Simulation summary

hydroxylated α-cristobalite SiO2(101) (single silanols, 4.9 OH/nm²), reaction Ta-O-H* + SiH(NMe2)3 → Ta-O-SiH(NMe2)2* + HNMe2 (next cycle's ligand exchange; following O-H* + TaCl5 → O-TaCl4* + HCl and then O-TaCl4* + H2O → O-TaCl3(OH)* + HCl and then O-TaCl3(OH)* + H2O → O-TaCl2(OH)2* + HCl and then O-TaCl2(OH)2* + H2O → O-TaCl(OH)3* + HCl and then O-TaCl(OH)3* + H2O → O-Ta(OH)4* + HCl; the grafted Ta is bonded to one O and one OH of the surface), 1.63 nm² cell; RPBE//r2SCAN+rVV10 (remark: r2SCAN+rVV10 missed its lab check on barriers; a barrierless path may exist; a higher saddle may lie on the way; the saddle covers only a later part of the step); activation barrier (from the adsorbed state) 0.31 eV; transition-state energy (relative to the separated reactants) 0.47 eV; overall barrier (largest rise from any state to a later one, desorption included) 0.47 eV
amorphous Si3N4 functionalized with NH2 (4.3/nm²) and NH (4.3/nm²), etch step (*N)Si(OH)3 + H2O(g) + H2O(g) → *NH + H2O(g) + Si(OH)4(g) (H2O breaking the last Si-N back bond, with a second H2O as the proton's relay; once the site has reacted with 2 H2O), at the Si that starts bonded to O at 1.62, O at 1.64, O at 1.64 and N at 1.75 Å, whose 1.75 Å bond breaks, 1.16 nm² cell; rev-vdW-DF2//r2SCAN+rVV10 (remark: r2SCAN+rVV10 missed its lab check on barriers; a higher saddle may lie on the way; a lower path may exist; its edge-sharing tetrahedra may be unusually reactive; one patch of a glass that a learned potential made; one site of one small amorphous model; the surface is metastable, as it has a lower form); activation barrier (from the adsorbed state) 2.18 eV; transition-state energy (relative to the separated reactants) 0.96 eV; reverse barrier (from the adsorbed products) 2.54 eV